Computed values

1. α-cristobalite SiO2(101) surface with 4.9 single silanol groups per nm², band of the Si-H stretch of SiH2 bonded to two O (2 modes per cell) at the reacting site after the step O-SiH2I* + H2O → O-SiH2(OH)* + HI (earlier: SiH2I2 binds at O-H and loses I as HI), 1.6 nm² cell: rev-vdW-DF2 (remark: not checked against measurements; the product may have lower forms) IR intensity per cell with the field normal to the surface 50 km/mol
2. phosphosilicate glass with one P to eight Si (modelled as Si32P4O74), reaction Si-O + HBr → Si-Br + H-O of one molecule with one Si-O bond, at one 1.63 Å bond picked for a low transition state, with the attacked Si bonded to 4 O, and the leaving O to 2 Si at an angle of 126° to the bond: r2SCAN on r2SCAN+rVV10 geometries (remark: not checked against measurements; the glass is a bond-switching model) energy of the molecular precursor state relative to the gas-phase molecule plus the empty glass -0.06 eV
3. rutile phase of TiO2, (110) film at +2% biaxial strain, space group Ima2: r2SCAN+rVV10 (remark: not checked against measurements) elastic strain energy relative to the stress-free state 36.2 meV per formula unit, average in-plane stress σ_avg (> 0 for tension) 8.4 GPa
4. iridium (Fm-3m, #225), Cl at a substitutional site: RPBE (remark: not checked against measurements; may not be converged with the cell's size) formation energy relative to the most stable Cl site 0.00 eV
5. amorphous HfO2 on amorphous In2O3, model's 8 O atoms bonded to two In and one Hf in the amorphous In2O3 in a stack: PBEsol on HSE06 geometries (remark: atoms' shifts narrowly missed their lab check; one small model of the interface) mean O 1s chemical shift (initial state) from the average binding energy in the bulk-like region of the amorphous In2O3 -0.19 eV, min. initial-state O 1s CLS (vs. a-In2O3 interior average) -0.40 eV, O 1s ΔBE_max (initial state, vs. a-In2O3 interior mean) 0.09 eV
6. cubic diamond (C), substitutional aluminum atom (Al_C), charge +1, spin 1, about C3v symmetry, nucleus: C with 4 C at 1.53 to 1.54 Å, 3.73 Å from the atom with the most spin, mean of 6 alike: r2SCAN on HSE06 geometries (remark: probably depends on the cell's size) spin-up minus spin-down electron count in the atom's Voronoi cell 0.011 electrons
7. wurtzite AlN with Zn on 16.7% of the cation sites and Zr on 16.7% of the cation sites, (0001) film at -3% biaxial strain, one quasi-random Al32Zn8Zr8N48 cell, single domain: r2SCAN+rVV10 (remark: this method missed its lab check) piezoelectric charge constant d33,f of a clamped film, perpendicular to the film plane 4.11 pm/V
8. AlSb (aluminum antimonide), interstitial nitrogen atom (N_i): DD-RSH-CAM (remark: a lower state may be missing; a charge may not be stable; this method missed its lab check) most positive stable charge 1 e
9. a-InGaZnO4 at a low density of 5.53 g/cm³, Zn atom (bonded to 4 O at 1.91 to 1.98 Å), defect-free, quenched sample 6: r2SCAN (remark: such values missed their lab check; a learned potential made the glass; the sign means little, as η is near 1) zinc-67 quadrupolar coupling C_Q 12.8 MHz, EFG asymmetry parameter η 0.98
10. otherwise hydrogen-covered silicon (111) surface, reaction SiH3CH3(g) → SiH2CH3* + H* (dissociative adsorption) at two neighbouring top atoms (bare Si and bare Si), 1.15 nm² cell: rev-vdW-DF2//r2SCAN+rVV10 (remark: r2SCAN+rVV10 missed its lab check on barriers) E_a from the adsorbed state 0.15 eV, ΔE_TS with reactants at infinite separation as reference -0.36 eV, reverse barrier 2.18 eV, overall reaction barrier, maximum energy rise from any state to a subsequent state 0.15 eV
11. gas-phase EI fragmentation pathway P(NH2)2 + e⁻ → [P(NH2)]⁺ + NH2 + 2e⁻: CCSD(T)//ωB97X-D3(BJ) (remark: not checked against measurements) minimum energy thermochemically required for the reaction at 0 K 10.74 eV
12. (2×2)-O_hcp/Ru(0001) at θ_O = 0.25, C atom (bonded to H, 2 C and Co; one of 5 alike) of intact adsorbed CoCp(CO)2, coverage 0.99 per nm²: RPBE ΔSCF on r2SCAN+rVV10 geometries (remark: not checked against measurements) core-level C 1s binding-energy shift (relative to C bonded to H, 2 C and Co in gaseous CoCp(CO)2, after adding the adsorbate-free surface's work function) -1.22 eV
13. the gas-phase dissociative electron attachment e⁻ + Ga(CH2SiMe3)Cl2 → GaCl2 + CH2SiMe3⁻: B2GP-PLYP-D3(BJ)//ωB97X-D3(BJ) (remark: not checked against measurements) minimum energy thermochemically required for the reaction at 0 K 2.54 eV
14. gaseous V(OMe)2⁻, anion of: dimethoxovanadium: ωB97M-V//ωB97X-D3(BJ) lowest-energy spin multiplicity 3
15. gaseous WCp⁺, quintet, cation of: (cyclopentadienyl)tungsten: ωB97X-D3(BJ) (remark: a ground state's spin is unsure; the ion may have a lower form) charge on the W atom from Hirshfeld population analysis (HPA) 0.61 e, Cp ligand charge (Hirshfeld) 0.39 e, Hirshfeld spin density on W 3.66, sum of Hirshfeld atomic spin populations over the Cp ligand 0.33
16. PbTiO3 perovskite, (001) film at +2% biaxial strain, space group Amm2: r2SCAN+rVV10 (remark: not checked against measurements) effective coordination number (ECoN) of Ti 4.6, maximum displacement d_max of Ti from its ideal site 0.31 Å, maximum displacement d_max of O from its ideal site 0.03 Å